Calculated properties

r2SCAN run on monoclinic InGaAl4P6 [No. 8] (remark: doubtful: it includes the strain energy of another functional's geometry) finished: energy of mixing from GaAl2P3 and InAl2P3 in the Imm2 structure = 3.892 meV/atom